Calculated properties

Formula  Case  Functional  Remark  Stable charge across the gap of 4H-SiC [e]
C_Si near the nitrided SiO2/4H-SiC(11-20) heterointerface  2.3 Å into the 4H-SiC from interface 1  r2SCAN  one site in one model; shallow levels aren't counted  0.00